When SiH3SiH2SiH2 adsorbed on Co/Si-terminated CoSi(100) precovered with 3.4 CO per nm² (1.17 nm² cell) is calculated with r2SCAN+rVV10//rev-vdW-DF2 (remark: the same calculation in rev-vdW-DF2 missed its lab check on clean surfaces; an adsorbate has partly split; the slab's lower magnetic state isn't used), the E_f (vs. SiH4(g), H2(g)) is -3.19 eV. When an O vacancy near the interface of HfO2 on Ge(001) (2.4 Å into the amorphous HfO2 from interface 1, the upper (001) face of Ge against HfO2, at a site bonded to 3 Hf, Fermi level at the VBM of Ge, against O2 molecules) is calculated with HISS (remark: one site in one model; a lower structure may be missing; not checked against measurements), the formation energy for a defect charge of +2 is 2.05 eV.